First-principles data

Si [Fd-3m], cleavage through a sheet of Ge on Si sites in the (110) plane, 1.19 Ge per nm² or 1 per 4 primitive cells of the plane, neutral cell, cut between atomic planes 1.92 Å apart
functional: PBEsol on rescaled r²SCAN geometries
remark: not checked against measurements
change in relaxed work of separation per Ge atom (bulk-to-surface segregation energy, negative if embrittling): -0.31 eV
relative change in relaxed cleavage energy compared with the pristine crystal: -1.8 %
relaxed cleavage energy (sum over both faces): 3.16 J m⁻²

Rh [Fm-3m], cleavage through a sheet of Ge on Rh sites in the (111) plane, 4.0 Ge per nm² or 1 per 4 primitive cells of the plane, neutral cell, cut between atomic planes 2.19 Å apart
functional: r²SCAN+rVV10 on r²SCAN geometries
remark: the same calculation in r2SCAN missed its lab check
change in relaxed work of separation per Ge atom (bulk-to-surface segregation energy, negative if embrittling): -0.86 eV
relative change in relaxed cleavage energy compared with the pristine crystal: -10.3 %